Calculations on a peroxide defect formed by hole self-trapping (charge state +2) in a-InGaZnO4 (cooling rate 270 K/ps) (within a few Å of an O atom contributing to the VBM, initially fourfold coordinated by Zn (1.94, 1.99, 2.00 Å) and In (2.22 Å)) with r2SCAN (remark: a learned potential made the glass; not checked against measurements, and a related check on crystals missed; one site in one model; the holes would rather be in the valence band) yield a (2+/0) defect level below the bottom of the conduction band of 1.49 eV and a (2+/0) defect level above the top of the valence band of -0.01 eV.
With PBEsol on rescaled r²SCAN geometries, we obtain for a free-standing 1.05 nm thick (110) film of RuAl [Pm-3m] (5 atomic layers, with 7.9 Cl atoms/nm² adsorbed in an ordered layer on the top face) (remark: functionals differ widely on its moments) a DOS(E_F) normalised by the number of atoms in the conductor of 0.998 states/(eV atom).
With r2SCAN, we obtain for Sc-doped, O-deficient tetragonal Hf0.5Zr0.5O2 (P42/nmc) with Sc on 6.25% of cation sites and compensating vacancies on 1.56% of O sites (epitaxially strained to the (001) plane of the polar phase at -2% biaxial strain, in its own lowest-energy orientation, single Hf15Zr15Sc2O63 SQS) (remark: not checked against measurements) a shortest pseudocubic lattice parameter of 4.950 Å, a middle pseudocubic lattice parameter of 5.113 Å and a longest cell edge in the pseudocubic setting of 5.152 Å.
With r²SCAN-D4//ωB97X-D3(BJ), we obtain for gaseous RhF2Cl (name: chlorodifluororhodium) (remark: not checked against measurements; a ground state's spin is unsure) an EA_adiab of 3.26 eV and an anion vertical electron detachment energy (VEDE) of 3.51 eV.
Calculations on TiO2:Mg (anatase, 1 Mg_Ti and 1 Mg_int in 8 formula units) (space group P1, lowest-energy configuration sampled, fully relaxed at zero pressure, a ≤ b in the parent anatase frame, single domain, strain held fixed, 0 K) with LDA (remark: the same calculation in r2SCAN+rVV10 missed its lab check; the cell is polar, so this may be a frozen ferroelectric's response) yield a mean zero-frequency dielectric permittivity ε(0) of 41.1, a static relative permittivity along the a axis of 45.8, a static dielectric constant along b of 50.1 and a c-axis static dielectric constant of 27.5.
Calculations on gaseous MoCl2(OMe)⁻ (quintet, anion of: dichloro(methoxo)molybdenum) with PBE0-D3(BJ)//ωB97X-D3(BJ) yield a triplet energy relative to the quintet (without ZPE) of 0.60 eV.
With RPBE, we obtain for B at the coincidence-site interface formed by Rh(111) and wurtzite-type AlN(000-1) with N termination (areal solute density 1/0.75 nm⁻², commensurate 4:3 surface cells, θ = 30°, ε(AlN) = -0.1%, -0.1%) (remark: the same calculation in r2SCAN missed its lab check; an idealized interface, with no sites tried inside the AlN) a Rice-Wang change in cleavage work per impurity atom (negative when embrittling), impurity left on the Rh side of the cleaved interface of 0.11 eV.
Calculations on Ca5Hg3 [I4/mcm] (r2SCAN structure) with HSE06 yield an a-axis ρ₀λ figure of merit in the constant-mean-free-path approximation of 24.6 ×10⁻¹⁶ Ω m², a c-axis ρ₀λ figure of merit in the constant-mean-free-path approximation of 17.5 ×10⁻¹⁶ Ω m² and a ρλ product (constant mean free path, from the direction-averaged conductivity) of 21.6 ×10⁻¹⁶ Ω m².
With HSE06-D3(BJ)//r²SCAN+rVV10, we obtain for the etch step (*Ge)2(*GeCl)GeCl → (*Ge)2GeCl2 + *Ge (Cl moving from its neighbour; once the site has reacted with 1 Cl2) on unpassivated Ge(100) surface, p(2×2) reconstruction with buckled dimers (1.28 nm² supercell) (remark: r2SCAN+rVV10 missed its lab check on barriers; other bonds change too; the product isn't quite the equation's) an activation barrier in the reverse direction of 1.19 eV.
With RPBE//r²SCAN+rVV10, we obtain for the reaction N-SiH3* + N → N-SiH2* + NH (hydrogen abstraction by a radical; following N-H* + SiH3(NiPr2) → N-SiH3* + HNiPr2; the grafted Si is bonded to one NH of the surface) on β-Si3N4(0001) (NH2: 6.0/nm², NH: 6.0/nm²) (cell area 1.50 nm²) (remark: not checked against measurements; no other adsorption site was searched) an adsorption energy prior to reaction (negative values indicate binding) of 0.04 eV.
With RPBE on rescaled rev-vdW-DF2 geometries, we obtain for W in place of one Co atom 2.1 Å below the Al/Co-terminated CoAl(110) surface (remark: the same calculation in rev-vdW-DF2 missed its lab check on pure metals) a formation energy of substitutional W on the Co site, referenced to solid W and ferromagnetic solid Co of 1.97 eV and an energy of the impurity at this site relative to the same kind of site 4.1 Å deep (negative means more stable here) of -0.89 eV.
With transition-state theory on HSE06-D3(BJ)//r²SCAN+rVV10, we obtain for bis(cyclopentadienyl)dimethylhafnium adsorbed on a full inhibitor layer of butanethiol (bound by BuSH + OH* → C4H9S* + H2O; 3.3 per nm²) on amorphous HfO2 film surface with an areal OH density of 6.7/nm² (1.19 nm² periodic slab, gas held at 10 Pa) (remark: not checked against measurements; one patch of a glass that a learned potential made; with estimated vibrations) a log10 of the equilibrium fractional coverage by the intact molecule at 250 °C, ignoring reactions of -7.6.
Calculations on the ionizing collision of an electron with a free LaH2(OH) molecule producing LaH(OH) + H⁺ + 2e with B2GP-PLYP-D3(BJ)//ωB97X-D3(BJ) (remark: not checked against measurements) yield a thermochemical threshold E_th(0 K) of 16.32 eV.
Calculations on H loss from cyclo[CH2CH2CH2CH2CHCH]* to the surface, giving cyclo[CH2CH2CH2CHCHCH]* + H*, on Ru(10-15) with harmonic transition-state theory on r²SCAN+rVV10//rev-vdW-DF2 (remark: the same calculation in rev-vdW-DF2 missed its lab check on barriers) yield a log10 k_fwd (s⁻¹) at 200 °C of 13.0, a log10 k_fwd (s⁻¹) at 300 °C of 13.1, a log10 k_fwd (s⁻¹) at 400 °C of 13.1, a log10 of the reverse rate constant in s⁻¹ at 300 °C, per site at unit coverages of 6.2 and a log10 of the reactive sticking coefficient at 300 °C of 0.0.
Calculations on HMe-amd adsorbed on Si-terminated CoSi2(111) (HMe-amd: N,N'-dimethylacetamidine) with detailed balance with unit sticking on optB88-vdW//rev-vdW-DF2 (remark: the same calculation in rev-vdW-DF2 missed its lab check on binding energies) yield a log10 of the rate constant for desorption in s⁻¹ at 200 °C of 2.2, a log10 of the rate constant for desorption in s⁻¹ at 300 °C of 4.9 and a log10 of the rate constant for desorption in s⁻¹ at 400 °C of 6.8.
Calculations on the reaction Si-H* + HfCl4 → Si-Cl* + HfHCl3 on α-cristobalite SiO2(101) with a surface Si-H density of 4.9 nm⁻² (surface cell area 1.63 nm²) with r²SCAN+rVV10 yield a final-state (FS) bond length of the new Si–Cl bond of 2.03 Å.